DFT results

1. wurtzite SiGe (P63mc), (10-10) surface, 13.5 Å film, hydrogen-capped: DFT (PBEsol) ionization energy 4.28 eV